## RbVN2 (rubidium vanadium nitride) [C2/c]
r²SCAN+rVV10 results
net moment: 0.00 μB/atom

## Zr2AuAg3Ca2O8 [P2]
DFT-r2SCAN results
net moment: 0.00 μB/atom